First-principles data

compound; symmetry; system; functional; remark; energy of substitution [eV]
BaIr2In9; P6/mmm, no. 191; Zn_In (10-fold site), 1/18 substitution; MACE-MPA-0 (machine-learned potential); -; 0.3
Ti3Zn3N; Fd-3m, no. 227; vanadium at the titanium position, 1/12 substitution; PBEsol; -; 0.6
Cs2AgAuTe2; P-6m2, no. 187; K_Cs, 1/8 substitution; N12; -; 0.2
In3SnBi; C2/m, no. 12; Cd_In (next to 3 Bi, 6 In and 3 Sn), 1/18 substitution; SOGGA11; doubtful: it includes the strain energy of another functional's geometry; 0.2